Calculations on Ta2Ag3Pd [Pm] with r²SCAN yield an atomic volume of 16.7 Å³/atom. With GGA-PBEsol, we obtain for orthorhombic ZrPtCu2 [#63] an atomic volume of 15.1 Å³/atom. Calculations on cubic OsIr7 [#225] with optB86b-vdW yield a formation energy of 0.01 eV/atom. With BEEF-vdW, we obtain for orthorhombic Hf2AlN3 [#71] (on the lattice of Hf2ZrN3) a density of states within about 0.2 eV of the Fermi energy of 0.290 states/eV per atom. With PET-OMat-S (machine-learned potential), we obtain for hexagonal Mg2PdAl [#194] an atomic volume of 18.3 Å³/atom. Calculations on rhombohedral In4N3Sb [#160] with GFN1-xTB (tight binding) (remark: without LO-TO splitting) yield a highest optical phonon frequency at Γ of 467 cm^-1. With PET-OMAD-S (machine-learned potential), we obtain for rhombohedral Sr3VPO8 [#160] (at 2.5 GPa) an atomic volume of 12.9 Å³/atom. With r²SCAN, we obtain for eta-Ti3N2 an atomic volume of 11.1 Å³/atom. Calculations on orthorhombic CaPb2F6 [#71] with GGA-PBEsol yield an atomic volume of 15.8 Å³/atom. Calculations on RbCsY2Se4 [P-6m2] with r²SCAN yield a lowest q = 0 optical phonon frequency ν_opt (minus sign if imaginary) of 36.14 cm^-1, a one-third of the trace of the high-frequency dielectric tensor of 4.947, an orientationally averaged refractive index in the long-wavelength limit of 2.224 and a birefringence Δn (ne − no) of -0.201. With r²SCAN, we obtain for Ca2AgAuO4 [C2/m] an elastic Debye temperature θD of 351.0 K. With HSE, we obtain for trigonal NbWMo4 [#156] a formation energy of -0.06 eV/atom. With rSCAN, we obtain for hexagonal In3AlO6 [#187] an effective mass of electrons of 0.24 m_0. Calculations on Ga4Al2As5Sb [P3m1] with GGA-PBEsol yield an atomic volume of 23.7 Å³/atom. With GGA-PBEsol, we obtain for orthorhombic WTiC2 [#38] a K0 of 301 GPa. Calculations on cubic RbBaAs [#216] with PET-OMAD-S (machine-learned potential) yield a Voigt–Reuss–Hill shear modulus of 8.36 GPa, a Young's modulus E in the Hill approximation of 21.32 GPa, a c11 of 36.96 GPa, a c12 of 5.17 GPa, a c44 of 5.28 GPa and a VRH Poisson's ratio of 0.275.